Simulation summary

Compound & Symmetry & Functional & Remark & Formation energy [eV/atom] \\
\hline
zirconium tin oxide Zr3SnO & Pm-3m & BLYP & doubtful: it includes the strain energy of another functional's geometry & -1.12 \\
Mo-Rh-Ni compound Mo2RhNi & I4/mmm & HSE06 & doubtful: it includes the strain energy of another functional's geometry & -0.01 \\
Zr2CN & P4mm & LDA & doubtful: it includes the strain energy of another functional's geometry & -1.72 \\
indium gallium nitride InGa5N6 & P31m & PET-OMAD-S (machine-learned potential) & - & -0.50 \\
SrBe2P2 & I4/mmm & PBEsol & - & -0.74 \\
hafnium titanium selenide Hf2TiSe6 & C2/m & rVV10 & - & -1.20 \\
ordered Sn0.5Si0.5C3 & P3m1 & PBEsol & - & 0.98 \\
barium cadmium fluoride Ba2CdF6 & Immm & WC & - & -3.39 \\
MgZn2HgTe4 & Pm & r2SCAN & - & -0.57 \\
aluminum orthoniobate & P2/c & r2SCAN+D3(BJ) & - & -3.10 \\
MgAg2GeSe4 & I-42m & PBEsol & - & -0.41 \\
Sr-Mg-Zr-Pt compound SrMgZrPt2 & I-4m2 & PBEsol & - & -0.76 \\
CsH2As & C2 & r2SCAN+D3(BJ) & - & -0.34 \\
AgAu3TeSe & Cm & rVV10 & - & 0.01 \\
Cd2NH & R-3m & PBEsol & - & 0.54 \\
CsSrAlI6 & P312 & LDA & doubtful: it includes the strain energy of another functional's geometry & -1.47 \\